Calculated properties

Formula; Space group; Case; Functional; Remark; Substitution energy [eV]
Ta2GaC MAX phase; -; aluminum incorporated on the tantalum sublattice, 1 out of 16; PBEsol; -; 1.74
B2 PdIn; -; antimony incorporated on the indium sublattice, 1 out of 16; PBEsol; doubtful; 0.62
rhombohedral Ga7Te10; #155; aluminum incorporated on the tellurium sublattice (site 1 of 5), 1 out of 20; PBEsol; -; 1.95
orthorhombic Sr2MgGa3Sn4; #21; zinc incorporated on the tin sublattice (site 1 of 3), 1 out of 12; PBEsol; -; -0.11
tetragonal BaHfN2; #129; tantalum incorporated on the hafnium sublattice, 1 out of 8; PBEsol; -; 1.21
monoclinic GeCu2O4; #15; chromium incorporated on the germanium sublattice, 1 out of 4; LDA; doubtful: it includes the strain energy of another functional's geometry; -1.98
orthorhombic Ca2Pd2Si; #43; hafnium incorporated on the calcium sublattice, 1 out of 12; HSE06; -; 1.61
HgZn3S4; Pm; Se substituting for S (site 3 of 4), 1 in 16; LDA; doubtful: it includes the strain energy of another functional's geometry; 0.44